First-principles data

Rb7Au4H [C2/m]
functional: DFT-r2SCAN
average Bader volume per Rb atom: 34.0 Å^3
average Bader volume per Au atom: 54.6 Å^3
average Bader volume per H atom: 16.9 Å^3

YZrAg4 [P4/mmm]
functional: DFT-r2SCAN
average Bader volume per Y atom: 15.5 Å^3
average Bader volume per Zr atom: 15.7 Å^3
average Bader volume per Ag atom: 22.2 Å^3

Mn3Cr2Nb(PO4)6 [P1]
functional: r²SCAN+U
average Bader volume per Mn atom: 9.3 Å^3
average Bader volume per Cr atom: 8.8 Å^3
average Bader volume per Nb atom: 9.1 Å^3
average Bader volume per P atom: 2.9 Å^3
average Bader volume per O atom: 15.0 Å^3

ScAsTe [Pnma]
functional: DFT-r2SCAN
average Bader volume per Sc atom: 11.5 Å^3
average Bader volume per As atom: 23.2 Å^3
average Bader volume per Te atom: 32.8 Å^3

SrPd2Sb [Pnma]
functional: DFT-r2SCAN
average Bader volume per Sr atom: 19.0 Å^3
average Bader volume per Pd atom: 23.1 Å^3
average Bader volume per Sb atom: 24.9 Å^3

Mg3Pd4Al2 [P-3m1]
functional: DFT-r2SCAN
average Bader volume per Mg atom: 5.6 Å^3
average Bader volume per Pd atom: 25.4 Å^3
average Bader volume per Al atom: 10.1 Å^3

Sc3AgAu [Cmcm]
functional: DFT-r2SCAN
average Bader volume per Sc atom: 14.2 Å^3
average Bader volume per Ag atom: 27.1 Å^3
average Bader volume per Au atom: 31.6 Å^3

Ba6Pd2I3Cl [C2/m]
functional: r²SCAN+rVV10
average Bader volume per Ba atom: 31.5 Å^3
average Bader volume per Pd atom: 44.9 Å^3
average Bader volume per I atom: 53.1 Å^3
average Bader volume per Cl atom: 33.7 Å^3

Mg2TcN3 [P-1]
functional: DFT-r2SCAN
average Bader volume per Mg atom: 4.9 Å^3
average Bader volume per Tc atom: 11.8 Å^3
average Bader volume per N atom: 16.0 Å^3

RhAuZn2 [P4/mmm]
functional: DFT-r2SCAN
average Bader volume per Rh atom: 16.6 Å^3
average Bader volume per Au atom: 19.3 Å^3
average Bader volume per Zn atom: 10.8 Å^3

calcium thioaluminate [Pnma]
functional: DFT-r2SCAN
average Bader volume per Ca atom: 13.6 Å^3
average Bader volume per Al atom: 5.1 Å^3
average Bader volume per S atom: 31.8 Å^3

VPd6Ga [P4/mmm]
functional: DFT-r2SCAN
average Bader volume per V atom: 10.0 Å^3
average Bader volume per Pd atom: 15.8 Å^3
average Bader volume per Ga atom: 12.1 Å^3

BiScTe3 [R3m]
functional: r²SCAN+rVV10
average Bader volume per Bi atom: 26.9 Å^3
average Bader volume per Sc atom: 12.2 Å^3
average Bader volume per Te atom: 40.8 Å^3

Mg3MnSe4 [P-43m]
functional: r²SCAN+rVV10
average Bader volume per Mg atom: 6.8 Å^3
average Bader volume per Mn atom: 15.6 Å^3
average Bader volume per Se atom: 42.6 Å^3

α-lithium aluminum hydride
functional: DFT-r2SCAN
average Bader volume per Li atom: 3.8 Å^3
average Bader volume per Al atom: 5.8 Å^3
average Bader volume per H atom: 14.4 Å^3

CsKAgI3 [P2_1/m]
functional: r²SCAN+rVV10
average Bader volume per Cs atom: 39.9 Å^3
average Bader volume per K atom: 22.2 Å^3
average Bader volume per Ag atom: 23.7 Å^3
average Bader volume per I atom: 54.6 Å^3

C25H30Ag2B2F8N10O2 [P1]
functional: r²SCAN+rVV10
average Bader volume per F atom: 16.4 Å^3

neodymium disulfide [P2_1/c]
functional: DFT-r2SCAN
average Bader volume per Nd atom: 18.2 Å^3
average Bader volume per S atom: 24.2 Å^3

CsN3S2O4 [P21/c]
functional: DFT-r2SCAN
average Bader volume per Cs atom: 36.9 Å^3
average Bader volume per N atom: 14.7 Å^3
average Bader volume per S atom: 13.7 Å^3
average Bader volume per O atom: 18.6 Å^3

La2AgZn5 [Cmcm]
functional: DFT-r2SCAN
average Bader volume per La atom: 23.5 Å^3
average Bader volume per Ag atom: 27.4 Å^3
average Bader volume per Zn atom: 18.7 Å^3

Zr2NiPt9 [P4/mmm]
functional: DFT-r2SCAN
average Bader volume per Zr atom: 11.3 Å^3
average Bader volume per Ni atom: 10.4 Å^3
average Bader volume per Pt atom: 17.2 Å^3

HfPtCuAl [F-43m]
functional: DFT-r2SCAN
average Bader volume per Hf atom: 12.7 Å^3
average Bader volume per Pt atom: 26.6 Å^3
average Bader volume per Cu atom: 14.9 Å^3
average Bader volume per Al atom: 8.3 Å^3

YNiZn2 [Cmcm]
functional: DFT-r2SCAN
average Bader volume per Y atom: 15.9 Å^3
average Bader volume per Ni atom: 17.5 Å^3
average Bader volume per Zn atom: 18.2 Å^3

YFeRuGe2 [I-4m2]
functional: DFT-r2SCAN
average Bader volume per Y atom: 15.4 Å^3
average Bader volume per Fe atom: 12.9 Å^3
average Bader volume per Ru atom: 19.4 Å^3
average Bader volume per Ge atom: 18.8 Å^3

FePS [P2/m]
functional: DFT-r2SCAN
average Bader volume per Fe atom: 9.3 Å^3
average Bader volume per P atom: 15.3 Å^3
average Bader volume per S atom: 15.6 Å^3

Cu2Ga2Te3S [C2]
functional: r²SCAN+rVV10
average Bader volume per Cu atom: 16.0 Å^3
average Bader volume per Ga atom: 16.6 Å^3
average Bader volume per Te atom: 35.3 Å^3
average Bader volume per S atom: 25.2 Å^3

LiCu6Al6 [Immm]
functional: DFT-r2SCAN
average Bader volume per Li atom: 3.8 Å^3
average Bader volume per Cu atom: 17.9 Å^3
average Bader volume per Al atom: 11.3 Å^3

CaY5Sb6 [C2/m]
functional: r²SCAN+rVV10
average Bader volume per Ca atom: 14.5 Å^3
average Bader volume per Y atom: 16.9 Å^3
average Bader volume per Sb atom: 43.3 Å^3

FeTeSe [Pmn2_1]
functional: DFT-r2SCAN
average Bader volume per Fe atom: 12.4 Å^3
average Bader volume per Te atom: 29.0 Å^3
average Bader volume per Se atom: 25.6 Å^3

TlAlSnTe3 [Cmcm]
functional: r²SCAN+rVV10
average Bader volume per Tl atom: 32.4 Å^3
average Bader volume per Al atom: 8.8 Å^3
average Bader volume per Sn atom: 24.6 Å^3
average Bader volume per Te atom: 43.7 Å^3

Sm6Co2Ga [Immm]
functional: DFT-r2SCAN
average Bader volume per Sm atom: 25.0 Å^3
average Bader volume per Co atom: 23.8 Å^3
average Bader volume per Ga atom: 35.0 Å^3

Tl3In3CrCl8 [C2/m]
functional: r²SCAN+U+rVV10
average Bader volume per Tl atom: 32.2 Å^3
average Bader volume per In atom: 31.2 Å^3
average Bader volume per Cr atom: 12.1 Å^3
average Bader volume per Cl atom: 31.2 Å^3